Formula  System  Method  Remark  Atoms-in-molecules (AIM) charge on Rh in the ground state [e]  Bader charge on core-ionised Rh, counting the hole's positive charge [e]
clean Rh(111) surface  surface Rh atom (bonded to H and 9 Rh; level with the adsorbate-free surface's top heavy atom; one of 6 alike) beside reacted SiH4 (split into SiH (on Rh) and 3 × H (on Rh)), adsorption density 1.01 nm⁻²  r2SCAN on r2SCAN+rVV10 geometries  other products may be lower  0.00  -0.12